DFT results

bulk crystalline Y2O3 [Ia-3], etch reaction 1/2 Y2O3(s) + 3 HCl(g) + N2H4(g) → YCl3(N2H4)(g) + 1.5 H2O(g) | HSE06-D3(BJ)//r2SCAN+rVV10 (remark: only r2SCAN+rVV10 has a lab check's verdict) | overall reaction energy, normalized per atom removed: -0.30 eV
bulk crystalline GaF3 [R-3c], etch reaction GaF3(s) + 2 NH3(g) → GaF(NH2)2(g) + 2 HF(g) | ωB97M-V//r2SCAN+rVV10 (remark: only r2SCAN+rVV10 has a lab check's verdict) | overall reaction energy, normalized per atom removed: 3.41 eV
β-ZrF4(100) with one added ZrF4 unit, reaction Zr* + 4 F* + 3 CH3COOH(g) → ZrF(CH3COO)3(g) + 3 HF(g) at the added Zr atom (originally bonded to 6 F), 1.54 nm² cell | ωB97M-V//r2SCAN+rVV10 (remark: r2SCAN+rVV10 missed its lab check on which materials etch) | overall reaction energy, normalized per atom removed: 2.22 eV
F-terminated m-ZrO2(-111) (18.0 F nm⁻²), reaction Zr* + 4 F* + CH3OH(g) → Zr vacancy + ZrF3(OCH3)(g) + HF(g) at a top Zr atom (originally bonded to 6 F; already out on the surface, 6.4 Å from its lattice site), in a rebuilt form of the surface, 1.33 nm² cell | HSE06-D3(BJ)//r2SCAN+rVV10 (remark: r2SCAN+rVV10 missed its lab check on which materials etch; the surface has many rebuilt forms, and lower ones may exist; the surface is metastable, as it has a lower form) | overall reaction energy, normalized per atom removed: 2.78 eV
(10-14) MnCl2 surface, reaction Mn* + 2 Cl* + HCOOH(g) → Mn vacancy + MnCl(HCOO)(g) + HCl(g) at a top Mn atom (originally bonded to 5 Cl), 1.58 nm² cell | rev-vdW-DF2//r2SCAN+rVV10 (remark: r2SCAN+rVV10 missed its lab check on which materials etch) | overall reaction energy, normalized per atom removed: 2.56 eV
bulk HfF4 [C2/c], etch reaction HfF4(s) + NH3(g) → HfF3(NH2)(g) + HF(g) | HSE06-D3(BJ)//r2SCAN+rVV10 (remark: only r2SCAN+rVV10 has a lab check's verdict) | overall reaction energy, normalized per atom removed: 3.49 eV
bulk crystalline ScF3 [Pm-3m], etch reaction ScF3(s) + 2 NMe3(g) → ScF3(NMe3)2(g) | rev-vdW-DF2//r2SCAN+rVV10 (remark: only r2SCAN+rVV10 has a lab check's verdict) | overall reaction energy, normalized per atom removed: 0.58 eV
α-AlF3(01-12), five-coordinated site, reaction Al* + 3 F* + PEt3(g) → Al vacancy + AlF3(PEt3)(g) at a top Al atom (originally bonded to 5 F), 1.92 nm² cell | r2SCAN+rVV10 (remark: not checked against measurements) | overall reaction energy, normalized per atom removed: 3.90 eV
bulk crystalline ZnCl2 [Pna21], etch reaction ZnCl2(s) + 2 pyridine(g) → ZnCl2(py)2(g) (py = pyridine) | rev-vdW-DF2//r2SCAN+rVV10 (remark: only r2SCAN+rVV10 has a lab check's verdict) | overall reaction energy, normalized per atom removed: -0.59 eV
BaF2(111), reaction Ba* + 2 F* + 2 PMe3(g) → Ba vacancy + BaF2(PMe3)2(g) at a top Ba atom (originally bonded to 7 F), 1.48 nm² cell | HSE06-D3(BJ)//r2SCAN+rVV10 (remark: not checked against measurements) | overall reaction energy, normalized per atom removed: 4.64 eV
CaF2(111), reaction Ca* + 2 F* + 2 SiBr4(g) → Ca vacancy + CaBr2(g) + 2 SiFBr3(g) at a top Ca atom (originally bonded to 7 F), 1.52 nm² cell | r2SCAN+rVV10 (remark: this method missed its lab check on which materials etch) | overall reaction energy, normalized per atom removed: 4.79 eV
fluorinated rutile SnO2(110), with 9.3 F per nm², reaction Sn* + 4 F* + 4 C2H6(g) → Sn vacancy + Sn(C2H5)4(g) + 4 HF(g) at a top Sn atom (originally bonded to 5 O and 1 F), 1.29 nm² cell | r2SCAN+rVV10 (remark: this method missed its lab check on which materials etch; sensitive to the slab's thickness) | overall reaction energy, normalized per atom removed: 9.44 eV
fivefold-coordinated site on FeF3(01-12), reaction Fe* + 3 F* + 3 SiCl4(g) → Fe vacancy + FeCl3(g) + 3 SiFCl3(g) at a top Fe atom (originally bonded to 5 F), 1.33 nm² cell | HSE06-D3(BJ)//r2SCAN+rVV10 (remark: r2SCAN+rVV10 missed its lab check on which materials etch) | overall reaction energy, normalized per atom removed: 2.00 eV
(100) LiF surface, reaction Li* + F* + Hacnac(g) → Li vacancy + Li(acnac)(g) + HF(g) (acnac = 4-iminopent-2-en-2-olate) at a top Li atom (originally bonded to 5 F), 1.18 nm² cell | HSE06-D3(BJ)//r2SCAN+rVV10 (remark: r2SCAN+rVV10 missed its lab check on which materials etch) | overall reaction energy, normalized per atom removed: 3.87 eV
(-111) HfF4 surface, reaction Hf* + 4 F* + 4 Al(CH3)3(g) → Hf vacancy + Hf(CH3)4(g) + 4 AlF(CH3)2(g) at a top Hf atom (originally bonded to 6 F), 1.78 nm² cell | RPBE//r2SCAN+rVV10 (remark: r2SCAN+rVV10 missed its lab check on which materials etch) | overall reaction energy, normalized per atom removed: 2.48 eV
chlorinated monoclinic HfO2(-111), with 9.2 Cl per nm², reaction Hf* + 4 Cl* + SMe2(g) → Hf vacancy + HfCl4(SMe2)(g) at a top Hf atom (originally bonded to 4 O and 3 Cl), 1.31 nm² cell | ωB97M-V//r2SCAN+rVV10 (remark: not checked against measurements; includes the strain of a crowded layer; may include a rearrangement of the surface) | overall reaction energy, normalized per atom removed: 0.95 eV
β-PbF2(111), reaction Pb* + 2 F* + 2 Sn(acac)2(g) → Pb vacancy + Pb(acac)2(g) + 2 SnF(acac)(g) at a top Pb atom (originally bonded to 7 F), 1.35 nm² cell | RPBE//r2SCAN+rVV10 (remark: r2SCAN+rVV10 missed its lab check on which materials etch; may include a rearrangement of the surface; the vacancy's form may be peculiar to r2SCAN+rVV10) | overall reaction energy, normalized per atom removed: 2.09 eV
non-crystalline HfOF2, reaction Hf* + 4 F* + 4 HNMe2(g) → Hf vacancy + Hf(NMe2)4(g) + 4 HF(g) at a top Hf atom (originally bonded to 6 F), 1.39 nm² cell | HSE06-D3(BJ)//r2SCAN+rVV10 (remark: r2SCAN+rVV10 missed its lab check on which materials etch; one site of one small amorphous model) | overall reaction energy, normalized per atom removed: 7.05 eV
Ni(111) + adatom, reaction Ni* + 2 HCl(g) + 2 pyridine(g) → NiCl2(py)2(g) + H2(g) (py = pyridine) at the added Ni atom (originally bonded to 3 Ni), 1.30 nm² cell | rev-vdW-DF2//r2SCAN+rVV10 (remark: not checked against measurements; a structure isn't fully relaxed; another spin state is close in energy) | overall reaction energy, normalized per atom removed: -1.91 eV
bulk ZnF2 [P42/mnm], etch reaction ZnF2(s) + iPrOH(g) → ZnF(OiPr)(g) + HF(g) | HSE06-D3(BJ)//r2SCAN+rVV10 (remark: only r2SCAN+rVV10 has a lab check's verdict) | overall reaction energy, normalized per atom removed: 2.86 eV
(110) NiF2 surface, reaction Ni* + 2 F* + pyridine(g) → Ni vacancy + NiF2(py)(g) (py = pyridine) at a top Ni atom (originally bonded to 5 F), 1.20 nm² cell | rev-vdW-DF2//r2SCAN+rVV10 (remark: not checked against measurements) | overall reaction energy, normalized per atom removed: 2.81 eV
(10-14) FeCl2 surface, reaction Fe* + 2 Cl* + CH4(g) → Fe vacancy + FeCl(CH3)(g) + HCl(g) at a top Fe atom (originally bonded to 5 Cl), 1.50 nm² cell | r2SCAN+rVV10 (remark: this method missed its lab check on which materials etch; includes a rearrangement of the surface; the vacancy's form may be peculiar to r2SCAN+rVV10) | overall reaction energy, normalized per atom removed: 4.43 eV
fluorinated anatase TiO2(101), with 10.3 F per nm², reaction Ti* + 4 F* + 2 H(Me2amd)(g) → Ti vacancy + TiF2(Me2amd)2(g) + 2 HF(g) (Me2amd = N,N'-dimethylacetamidinate) at a top Ti atom (originally bonded to 4 O and 2 F), 1.16 nm² cell | ωB97M-V//r2SCAN+rVV10 (remark: r2SCAN+rVV10 missed its lab check on which materials etch) | overall reaction energy, normalized per atom removed: 4.51 eV
fluorinated In2O3(111) surface of the bixbyite phase at a F coverage of 3.4 nm⁻², reaction In* + 3 F* + 3 CH3COOH(g) → In vacancy + In(CH3COO)3(g) + 3 HF(g) at a top In atom (originally bonded to 3 O and 3 F), 1.78 nm² cell | ωB97M-V//r2SCAN+rVV10 (remark: r2SCAN+rVV10 missed its lab check on which materials etch) | overall reaction energy, normalized per atom removed: 5.16 eV